formula  symmetry  system  functional  result  experiment
RhAl3  P63/mmc  -  SCAN  DOS near EF (about ±0.2 eV) 0.199 states/eV per atom  -
ordered Cd0.75Hg0.25Se  Pm-3m  -  DFT (PBEsol)  DOS near EF (about ±0.2 eV) 0.238 states/eV per atom  -
IrCo5Ag2  Amm2  -  DFT (PBEsol)  DOS near EF (about ±0.2 eV) 1.172 states/eV per atom; spin polarization P close to the Fermi level -65.59 %; largest single-site spin moment (m_max) 1.855 Bohr magnetons  -
HfPtGe  P-62m  -  SCAN  DOS near EF (about ±0.2 eV) 0.312 states/eV per atom; energy relative to the Pnma phase 45.75 meV/atom  -
CuCoAl  P-62m  -  rMS-RPBEl  DOS near EF (about ±0.2 eV) 0.425 states/eV per atom; spin polarization P close to the Fermi level -11.65 %; largest single-site spin moment (m_max) 1.343 Bohr magnetons  -
Au2Pd3NiIn2  Amm2  -  r2SCAN+rVV10  DOS near EF (about ±0.2 eV) 0.323 states/eV per atom  -
Ag2Al  Pmmn  -  DFT (r2SCAN)  DOS near EF (about ±0.2 eV) 0.294 states/eV per atom  -
HfCo4Al5  P4/mmm  -  LAK  DOS near EF (about ±0.2 eV) 0.316 states/eV per atom  -
La2HfRh4Ge3  P-4m2  +1% biaxial strain in the (100) plane  DFT (r2SCAN)  DOS near EF (about ±0.2 eV) 0.491 states/eV per atom; E_strain 2.121 meV/atom; mean in-plane stress σ∥ (positive = tensile) 1.744 GPa  -
AuAl  P21/m  +1.5% [001] uniaxial strain, lateral dimensions fixed  r2SCAN+rVV10  DOS near EF (about ±0.2 eV) 0.225 states/eV per atom  -
V3Mo2Cr4  P-3m1  under an applied pressure of 10 GPa  BEEF-vdW  DOS near EF (about ±0.2 eV) 0.576 states/eV per atom  -
MgHf2C  R3m  on the lattice of MgTi2C  HISS  DOS near EF (about ±0.2 eV) 0.478 states/eV per atom; average vF 3.931 10⁵ m/s  -
UAsTe  P4/nmm  +1.5% (001) biaxial strain  DFT-LDA  DOS near EF (about ±0.2 eV) 2.894 states/eV per atom; spin polarization P close to the Fermi level 86.48 %; largest single-site spin moment (m_max) 1.961 Bohr magnetons  unstrained UAsTe (UGeTe type, I4/mmm): ordered moment = 1.6 μB (for U)
Si  R-3m  -  DFT (r2SCAN)  DOS near EF (about ±0.2 eV) 0.386 states/eV per atom  -
TaMo6  Fmmm  -  DFT (PBEsol)  DOS near EF (about ±0.2 eV) 0.517 states/eV per atom  -
Co3Pt5  Pmm2  -  DFT (r2SCAN)  DOS near EF (about ±0.2 eV) 0.872 states/eV per atom; spin polarization P close to the Fermi level -48.08 %; largest single-site spin moment (m_max) 2.165 Bohr magnetons  -